Computed values

- SrAg2SeS (I4cm): HSE06 calculated Eg^dir 1.83 eV, calculated band gap with SOC 1.77 eV
- CuBe2GaS4 (copper beryllium gallium sulfide) (I-42m): HSE06 calculated Eg^dir 3.57 eV, calculated band gap with SOC 3.40 eV